DFT results

Task: estimate the rVV10 result for an isolated sheet of ScClI<sub>2</sub> (C2/m) (number of layers: 1).
Answer: cleavage energy E<sub>cl</sub> 0.21 J m⁻²

Task: estimate the rVV10 result for an isolated sheet of RhInF<sub>6</sub> (C2/m) (number of layers: 1).
Answer: cleavage energy E<sub>cl</sub> 0.32 J m⁻²